Simulation summary

Task: estimate the optB88-vdW//rev-vdW-DF2 result for the reaction CH3NCH* → CH3NC* + H* on Mo(111) (remark: not checked against measurements).
Answer: reaction energy E_rxn, non-interacting separate adsorbates -0.38 eV

Task: estimate the r²SCAN+rVV10//rev-vdW-DF2 result for the reaction H2O* + O* → 2 OH* on Ru(0001) precovered with 9.8 CO per nm² (surface cell area 1.02 nm²) (remark: not checked against measurements).
Answer: reaction energy E_rxn, non-interacting separate adsorbates -0.02 eV

Q: What does RPBE//rev-vdW-DF2 give for the transfer of one hydrogen atom from adsorbed N(CH3)2 to the Mo/N-terminated β-Mo2N(001) surface to leave adsorbed CH3NCH2 (remark: not checked against measurements)?
A: The reaction energy E_rxn, non-interacting separate adsorbates is -0.36 eV.

Task: estimate the r²SCAN+rVV10 result for the reaction Si-O + HF → Si-F + H-O of one molecule with one Si-O bond in porous organosilicate glass (SiCOH) with two methyl groups to three Si (modelled as Si27C18O45H54) (at one 1.63 Å bond picked as typical, with the attacked Si bonded to 3 O and 1 C, and the leaving O to 2 Si at an angle of 133° to the bond) (remark: this method missed its lab check on reaction energies; the glass is a bond-switching model).
Answer: ΔEr with respect to the isolated gas molecule and the empty glass host (exothermic if < 0) -0.37 eV

Task: estimate the r²SCAN+rVV10 result for the reaction Mo(CO)6 → Mo(CO)5* + CO at a full inhibitor layer of 2,2,6,6-tetramethyl-3,5-heptanedione (enol) (bound by Hthd + OH* → C11H19O2* + H2O; 1.4 per nm²) on a-SiO2 with a surface OH coverage of 4.1 per nm² (1.45 nm² supercell) (remark: not checked against measurements; one patch of a glass that a learned potential made; the reference layer relaxed to a lower form; the separated products may be too high; the slab has a lower form).
Answer: reaction energy from the separated reactants to the separated products 0.86 eV

Q: What does RPBE//r²SCAN+rVV10 give for the reaction Cl* + H* → HCl(g) (recombinative desorption) at neighbouring atoms of two dimers in one row (Ge-Cl and Ge-H) on otherwise clean Si0.75Ge0.25(001)-(2×1) strained to the Si lattice constant (−1.0%) (2.36 nm² surface cell) (remark: not checked against measurements; one random arrangement of the alloy)?
A: The energy change of reaction, final state = separated products is 1.10 eV, the energy of reaction to the adsorbed products (desorption not included) is 1.03 eV and the desorption energy of the volatile product is 0.07 eV.

Task: estimate the ωB97M-V//r²SCAN+rVV10 result for the reaction Si-H* + HfI4 → Si-I* + HfHI3 on H-passivated Si(100)-2×1 with each dimer atom bonded to one H (1.18 nm² supercell) (remark: not checked against measurements).
Answer: ΔE, separated reactants → adsorbed products -0.11 eV, reaction energy from the separated reactants to the separated products 0.89 eV and ΔE_des (gaseous product) 0.99 eV

Task: estimate the optB88-vdW//r²SCAN+rVV10 result for the reaction SiMe2(nOct)(NMe2) → SiMe2(nOct)* + NMe2* (SiMe2(nOct)(NMe2) = (dimethylamino)dimethyl(octyl)silane) on bare Cu(111) (1.48 nm² cell) (remark: not checked against measurements).
Answer: ΔE, separated reactants → adsorbed products -0.86 eV